First-principles data

| Formula | System | Method | Result |
|---|---|---|---|
| single gas-phase pair of neutral Se and Kr atoms | lowest electronic state found, spin-unrestricted | scalar-relativistic r²SCAN | expectation value of S² at a separation of 0.3 Å 2.00; expectation value of S² at a separation of 0.35 Å 2.00; expectation value of S² at a separation of 0.4 Å 2.01; expectation value of S² at a separation of 0.45 Å 2.01; expectation value of S² at a separation of 0.5 Å 2.01; expectation value of S² at a separation of 0.6 Å 6.01 |
| single gas-phase pair of neutral V and Ta atoms | lowest electronic state found, spin-unrestricted | scalar-relativistic r²SCAN | expectation value of S² at a separation of 0.3 Å 2.02; expectation value of S² at a separation of 0.35 Å 2.02; expectation value of S² at a separation of 0.4 Å 0.00; expectation value of S² at a separation of 0.45 Å 0.00; expectation value of S² at a separation of 0.5 Å 0.00; expectation value of S² at a separation of 0.6 Å 0.00 |
| single gas-phase pair of neutral He and Ir atoms | lowest electronic state found, spin-unrestricted | scalar-relativistic r²SCAN | expectation value of S² at a separation of 0.1 Å 0.75; expectation value of S² at a separation of 0.125 Å 0.75; expectation value of S² at a separation of 0.15 Å 0.75; expectation value of S² at a separation of 0.2 Å 0.75; expectation value of S² at a separation of 0.25 Å 0.75; expectation value of S² at a separation of 0.3 Å 0.75 |
| single gas-phase pair of neutral Mo and Tl atoms | lowest electronic state found, spin-unrestricted | scalar-relativistic r²SCAN | expectation value of S² at a separation of 0.9 Å 0.77; expectation value of S² at a separation of 1 Å 0.77; expectation value of S² at a separation of 1.1 Å 0.77; expectation value of S² at a separation of 1.2 Å 0.79; expectation value of S² at a separation of 1.3 Å 1.04; expectation value of S² at a separation of 1.4 Å 0.83 |
| single gas-phase pair of neutral H and Cs atoms | lowest electronic state found, spin-unrestricted | scalar-relativistic r²SCAN | expectation value of S² at a separation of 2 Å 0.00 |
| single gas-phase pair of neutral P and Pd atoms | lowest electronic state found, spin-unrestricted | scalar-relativistic r²SCAN | expectation value of S² at a separation of 2 Å 3.76 |
| single gas-phase pair of neutral Al and Mo atoms | lowest electronic state found, spin-unrestricted | scalar-relativistic r²SCAN | expectation value of S² at a separation of 1.1 Å 0.76; expectation value of S² at a separation of 1.2 Å 3.77; expectation value of S² at a separation of 1.3 Å 3.77; expectation value of S² at a separation of 1.4 Å 3.77; expectation value of S² at a separation of 1.5 Å 3.79; expectation value of S² at a separation of 1.6 Å 3.81 |
| single gas-phase pair of neutral As and I atoms | lowest electronic state found, spin-unrestricted | scalar-relativistic r²SCAN | expectation value of S² at a separation of 0.7 Å 2.02; expectation value of S² at a separation of 0.8 Å 2.02; expectation value of S² at a separation of 0.9 Å 2.02; expectation value of S² at a separation of 1 Å 2.01; expectation value of S² at a separation of 1.1 Å 2.01; expectation value of S² at a separation of 1.2 Å 2.01 |
| single gas-phase pair of neutral Rb and Au atoms | lowest electronic state found, spin-unrestricted | scalar-relativistic r²SCAN | expectation value of S² at a separation of 1.4 Å 0.00; expectation value of S² at a separation of 1.5 Å 0.00; expectation value of S² at a separation of 1.6 Å 0.00; expectation value of S² at a separation of 1.8 Å 0.00; expectation value of S² at a separation of 2 Å 0.00; expectation value of S² at a separation of 2.2 Å 0.00 |
| an isolated pair of neutral Ga and Pb atoms | lowest electronic state found, spin-unrestricted | scalar-relativistic r²SCAN | expectation value of S² at a separation of 1.4 Å 0.76; expectation value of S² at a separation of 1.5 Å 0.76; expectation value of S² at a separation of 1.6 Å 0.76; expectation value of S² at a separation of 1.8 Å 0.76; expectation value of S² at a separation of 2 Å 0.76; expectation value of S² at a separation of 2.2 Å 3.76 |
| single gas-phase pair of neutral Cr and Rb atoms | lowest electronic state found, spin-unrestricted | scalar-relativistic r²SCAN | expectation value of S² at a separation of 0.6 Å 0.76; expectation value of S² at a separation of 0.7 Å 0.76; expectation value of S² at a separation of 0.8 Å 0.76; expectation value of S² at a separation of 0.9 Å 0.76; expectation value of S² at a separation of 1 Å 3.76; expectation value of S² at a separation of 1.1 Å 3.76 |
| single gas-phase pair of neutral Ca and Re atoms | lowest electronic state found, spin-unrestricted | scalar-relativistic r²SCAN | expectation value of S² at a separation of 1.3 Å 0.75; expectation value of S² at a separation of 1.4 Å 0.75; expectation value of S² at a separation of 1.5 Å 0.76; expectation value of S² at a separation of 1.6 Å 0.76; expectation value of S² at a separation of 1.8 Å 3.83; expectation value of S² at a separation of 2 Å 3.90 |
| single gas-phase pair of neutral Nb and Au atoms | lowest electronic state found, spin-unrestricted | scalar-relativistic r²SCAN | expectation value of S² at a separation of 0.8 Å 6.03; expectation value of S² at a separation of 0.9 Å 6.03; expectation value of S² at a separation of 1 Å 6.02; expectation value of S² at a separation of 1.1 Å 6.02; expectation value of S² at a separation of 1.2 Å 6.02; expectation value of S² at a separation of 1.3 Å 6.01 |
| single gas-phase pair of neutral Na and Cs atoms | lowest electronic state found, spin-unrestricted | scalar-relativistic r²SCAN | expectation value of S² at a separation of 0.2 Å 0.00; expectation value of S² at a separation of 0.25 Å 0.00; expectation value of S² at a separation of 0.3 Å 0.00; expectation value of S² at a separation of 0.4 Å 2.01; expectation value of S² at a separation of 0.45 Å 6.01; expectation value of S² at a separation of 0.5 Å 6.02 |
| single gas-phase pair of neutral Li and Ti atoms | lowest electronic state found, spin-unrestricted | scalar-relativistic r²SCAN | expectation value of S² at a separation of 2.2 Å 3.84 |
| single gas-phase pair of neutral Co and Mo atoms | lowest electronic state found, spin-unrestricted | scalar-relativistic r²SCAN | expectation value of S² at a separation of 0.6 Å 8.76; expectation value of S² at a separation of 0.7 Å 3.78; expectation value of S² at a separation of 0.8 Å 3.80; expectation value of S² at a separation of 0.9 Å 3.81; expectation value of S² at a separation of 1 Å 3.81; expectation value of S² at a separation of 1.1 Å 3.79 |
| single gas-phase pair of neutral V and Ag atoms | lowest electronic state found, spin-unrestricted | scalar-relativistic r²SCAN | expectation value of S² at a separation of 0.6 Å 2.01; expectation value of S² at a separation of 0.7 Å 6.02; expectation value of S² at a separation of 0.8 Å 6.03; expectation value of S² at a separation of 0.9 Å 6.04; expectation value of S² at a separation of 1 Å 6.05; expectation value of S² at a separation of 1.1 Å 6.06 |
| single gas-phase pair of neutral Ir and Bi atoms | lowest electronic state found, spin-unrestricted | scalar-relativistic r²SCAN | expectation value of S² at a separation of 1.6 Å 0.00; expectation value of S² at a separation of 1.8 Å 0.00; expectation value of S² at a separation of 2 Å 0.00; expectation value of S² at a separation of 2.2 Å 0.00; expectation value of S² at a separation of 2.4 Å 2.14 |
| single gas-phase pair of neutral B and Sn atoms | lowest electronic state found, spin-unrestricted | scalar-relativistic r²SCAN | expectation value of S² at a separation of 1.5 Å 0.76; expectation value of S² at a separation of 1.6 Å 0.78; expectation value of S² at a separation of 1.8 Å 3.75; expectation value of S² at a separation of 2 Å 3.75 |
| single gas-phase pair of neutral Nb and Bi atoms | lowest electronic state found, spin-unrestricted | scalar-relativistic r²SCAN | expectation value of S² at a separation of 0.4 Å 2.01; expectation value of S² at a separation of 0.45 Å 6.00; expectation value of S² at a separation of 0.5 Å 2.83; expectation value of S² at a separation of 0.6 Å 0.00; expectation value of S² at a separation of 0.7 Å 0.00; expectation value of S² at a separation of 0.8 Å 0.00 |
| single gas-phase pair of neutral V and Ga atoms | lowest electronic state found, spin-unrestricted | scalar-relativistic r²SCAN | expectation value of S² at a separation of 2 Å 12; expectation value of S² at a separation of 2.2 Å 12 |
| single gas-phase pair of neutral Rh and Pb atoms | lowest electronic state found, spin-unrestricted | scalar-relativistic r²SCAN | expectation value of S² at a separation of 1.5 Å 0.76; expectation value of S² at a separation of 1.6 Å 0.75; expectation value of S² at a separation of 1.8 Å 0.76; expectation value of S² at a separation of 2 Å 0.76; expectation value of S² at a separation of 2.2 Å 0.78; expectation value of S² at a separation of 2.4 Å 0.88 |
| an isolated pair of neutral Cu and Ta atoms | lowest electronic state found, spin-unrestricted | scalar-relativistic r²SCAN | expectation value of S² at a separation of 0.8 Å 6.02; expectation value of S² at a separation of 0.9 Å 6.03; expectation value of S² at a separation of 1 Å 6.03; expectation value of S² at a separation of 1.1 Å 6.03; expectation value of S² at a separation of 1.2 Å 6.03; expectation value of S² at a separation of 1.3 Å 6.03 |
| single gas-phase pair of neutral Li and Cl atoms | lowest electronic state found, spin-unrestricted | scalar-relativistic r²SCAN | expectation value of S² at a separation of 0.6 Å 0.00; expectation value of S² at a separation of 0.7 Å 0.00; expectation value of S² at a separation of 0.8 Å 0.00; expectation value of S² at a separation of 0.9 Å 0.00; expectation value of S² at a separation of 1 Å 0.00; expectation value of S² at a separation of 1.1 Å 0.00 |
| single gas-phase pair of neutral Y and Mo atoms | lowest electronic state found, spin-unrestricted | scalar-relativistic r²SCAN | expectation value of S² at a separation of 1.3 Å 0.75; expectation value of S² at a separation of 1.4 Å 0.75; expectation value of S² at a separation of 1.5 Å 0.75; expectation value of S² at a separation of 1.6 Å 0.75; expectation value of S² at a separation of 1.8 Å 3.78; expectation value of S² at a separation of 2 Å 3.87 |
| single gas-phase pair of neutral Pd and Ir atoms | lowest electronic state found, spin-unrestricted | scalar-relativistic r²SCAN | expectation value of S² at a separation of 0.4 Å 8.76; expectation value of S² at a separation of 0.45 Å 3.89; expectation value of S² at a separation of 0.5 Å 0.75; expectation value of S² at a separation of 0.6 Å 3.76; expectation value of S² at a separation of 0.7 Å 3.76; expectation value of S² at a separation of 0.8 Å 3.76 |
| single gas-phase pair of neutral Ge and Zr atoms | lowest electronic state found, spin-unrestricted | scalar-relativistic r²SCAN | expectation value of S² at a separation of 0.7 Å 2.01; expectation value of S² at a separation of 0.8 Å 2.01; expectation value of S² at a separation of 0.9 Å 2.01; expectation value of S² at a separation of 1 Å 2.01; expectation value of S² at a separation of 1.1 Å 2.01; expectation value of S² at a separation of 1.2 Å 2.01 |
| single gas-phase pair of neutral Al and Ca atoms | lowest electronic state found, spin-unrestricted | scalar-relativistic r²SCAN | expectation value of S² at a separation of 0.45 Å 0.75; expectation value of S² at a separation of 0.5 Å 0.75; expectation value of S² at a separation of 0.6 Å 0.75; expectation value of S² at a separation of 0.7 Å 0.75; expectation value of S² at a separation of 0.8 Å 0.75; expectation value of S² at a separation of 0.9 Å 3.80 |
| single gas-phase pair of neutral K and Bi atoms | lowest electronic state found, spin-unrestricted | scalar-relativistic r²SCAN | expectation value of S² at a separation of 1.3 Å 0.00; expectation value of S² at a separation of 1.4 Å 0.00; expectation value of S² at a separation of 1.5 Å 0.00; expectation value of S² at a separation of 1.6 Å 0.00; expectation value of S² at a separation of 1.8 Å 0.00; expectation value of S² at a separation of 2 Å 0.00 |
| single gas-phase pair of neutral Se and Cs atoms | lowest electronic state found, spin-unrestricted | scalar-relativistic r²SCAN | expectation value of S² at a separation of 0.7 Å 0.75; expectation value of S² at a separation of 0.8 Å 0.75; expectation value of S² at a separation of 0.9 Å 0.75; expectation value of S² at a separation of 1 Å 0.75; expectation value of S² at a separation of 1.1 Å 0.75; expectation value of S² at a separation of 1.2 Å 0.75 |
| single gas-phase pair of neutral In and Lu atoms | lowest electronic state found, spin-unrestricted | scalar-relativistic r²SCAN | expectation value of S² at a separation of 2.6 Å 2.13 |
| single gas-phase pair of neutral Ag and Bi atoms | lowest electronic state found, spin-unrestricted | scalar-relativistic r²SCAN | expectation value of S² at a separation of 1.5 Å 2.01; expectation value of S² at a separation of 1.6 Å 2.01; expectation value of S² at a separation of 1.8 Å 2.01; expectation value of S² at a separation of 2 Å 2.01; expectation value of S² at a separation of 2.2 Å 2.01; expectation value of S² at a separation of 2.4 Å 2.01 |